DFT results

Q: What does rev-vdW-DF2 give for the reaction Ir(Me-amd)(CO)* → Ir(Me-amd)* + CO* on Ir(111) (Me-amd: N,N'-dimethylacetamidinate) (remark: this method puts whole depositions too far uphill)?
A: The reaction energy (each species adsorbed separately) is 0.04 eV.

Task: estimate the r²SCAN+rVV10 result for the reaction H* + H* → H2(g) (recombinative desorption) at the two atoms of one dimer (Ga-H and As-H) on otherwise clean GaAs(001)-c(4×4)α (middle dimer of the dimer group, 1.28 nm² slab cell) (remark: not checked against measurements; the surface rearranged as it relaxed).
Answer: reaction energy (to the separated products) 0.07 eV, reaction energy (to the adsorbed products, before desorption) 0.00 eV and desorption energy of the gaseous product 0.07 eV